First-principles data

At the r2SCAN+rVV10 level, the (001) face of potassium tin arsenide KSn3As3 (Pnma) shows a valence band maximum below the vacuum level of 3.43 eV.
According to r²SCAN, the barytocalcite barium calcium carbonate(012) surface has a valence band maximum below the vacuum level of 5.84 eV.